Simulation summary

Calculations on a neutral Mo vacancy defect in MoNi₆Al [No. 123] (32-atom host supercell) with HSE06 yield a density of states within about 0.4 eV of the Fermi energy of 0.379 states/eV per atom.

With rev-vdW-DF2, we obtain for ZrTiPt₂Si₂(010) surface [No. 26] (7.4 Å thick layer) a work function Φ of 4.19 eV.

With PET-MAD-S 1.6 (machine-learned potential), we obtain for Ca₅AuZn₄(110) surface [No. 123] (7.6 Å thick layer) a surface energy σ of 0.74 J m⁻².

With SevenNet-l3i5 (machine-learned potential), we obtain for LaNi₂BiAs(100) surface [No. 129] (8.8 Å thick layer) (remark: doubtful: the cells may differ in a second way, such as a distortion that only some of them made, so their differences needn't come from the stated change) a surface energy σ of 0.65 J m⁻².

With PBEsol, we obtain for Ta₅Mo(10-10) surface [No. 164] (4.0 Å thick layer) a surface energy σ of 3.07 J m⁻².

Calculations on Sr₂In₄O₇N [No. 28] (pair arrangement: intermediate) with vdW-DF-C09 yield a net spin magnetisation per cell of 2 μB and a largest on-site spin moment of 0.675 μB.

With HSE06, we obtain for the (001) surface of Ti5In6 [Immm] (6.6 Å film) (remark: doubtful: it includes the strain energy of another functional's geometry) a surface energy σ of 1.47 J m⁻².

With r²SCAN+SOC, we obtain for a substitutional Cl impurity at the S site (site 1 of 2) in Cd₅S₃Se₂ [No. 71] (sublattice concentration 1/9) (remark: doubtful: it includes the strain energy of another functional's geometry) a substitution energy of -0.57 eV.

Calculations on a substitutional Hf impurity at the vanadium site (site 2 of 3) in Ba₅V₅O₁₄ [No. 164] (sublattice concentration 1/5) with HSE06 (remark: doubtful) yield a net spin magnetisation per cell of 4 μB and a largest on-site spin moment of 2.310 μB.

Calculations on BaSr₂V₃O₉ [No. 164] with MACE-MPA-0 (machine-learned potential) yield an ω_max(Γ) of the simulation cell of 569.0 cm^-1.

Calculations on a substitutional Ge impurity at the Cu site in Pt₂CuAl [No. 123] (sublattice concentration 1/8) with MVS yield a density of states within about 0.4 eV of the Fermi energy of 0.218 states/eV per atom.

Calculations on the (010) surface of HgZnS2 [Cm] (3.9 Å film) with PBEsol yield an E_vac − E_CBM of 3.97 eV.

Calculations on the (110) surface of TiTaWRu [P4mm] (17.7 Å film) with r2SCAN yield a surface energy σ of 2.99 J m⁻².

With optB88-vdW, we obtain for TaNb₂WS₈ [No. 44] a density of states within about 0.4 eV of the Fermi energy of 0.573 states/eV per atom.

Calculations on the (110) surface of GdCu [Pm-3m] (14.6 Å film) with HSE06 (remark: doubtful: it includes the strain energy of another functional's geometry) yield a surface energy σ of 0.94 J m⁻².

With HSE06, we obtain for a substitutional Ta impurity at the Ni site in rhombohedral Ni₃C (Ta doping level: 16.7%) a density of states within about 0.4 eV of the Fermi energy of 0.321 states/eV per atom.

With OFR2, we obtain for a substitutional Pt impurity at the Co site (4-fold site) in Hf₂Co₁₂Si₇ [No. 174] (sublattice concentration 1/24) (remark: doubtful: it includes the strain energy of another functional's geometry) a substitution energy of -0.06 eV.

With PET-MAD-S 1.6+D3(BJ) (machine-learned potential), we obtain for Hg₃CdTe₄ [No. 7] a volume per atom of 34.8 Å³ per atom.

With HSEsol, we obtain for a substitutional vanadium impurity at the Cu site in 2H-ScCuO₂ [No. 194] (V doping level: 12.5%) a calculated energy gap between occupied and unoccupied states of 0.894 eV, a net spin magnetisation per cell of 2 μB and a largest on-site spin moment of 1.544 μB.

With r²SCAN+D3(BJ)-ATM, we obtain for Cd₃Hg₂SeTe₄ [No. 160] a calculated minimum direct energy gap of 0.258 eV.

Calculations on the (11-20) surface of BaYPt2P2 [P-3m1] (4.1 Å film) with HSE06 (remark: doubtful) yield a density of states within about 0.2 eV of the Fermi energy of 0.338 states/eV per atom.

With PBEsol, we obtain for AuNiSb [F-43m] an E_form of -0.10 eV atom⁻¹.

Calculations on the (11-20) surface of Mg4PtPdGe2 [P-6m2] (8.8 Å film) with r²SCAN+SOC yield a density of states within about 0.2 eV of the Fermi energy of 0.208 states/eV per atom.

With r²SCAN+rVV10, we obtain for a neutral Ta-on-Co antisite in TiTaFeCo [F-43m] (32-atom cell) (remark: doubtful) a net spin magnetisation per cell of 11.95 μB.